DFT results

| Compound | Symmetry | Case | experimental value | Method | Calculated bandgap energy [eV] |
|---|---|---|---|---|---|
| Ag | Fm-3m | +0.75% biaxial strain in the (111) plane | unstrained Ag (Fm-3m): band gap 0 eV (a metal, no gap) | HSE06 | 0.0 |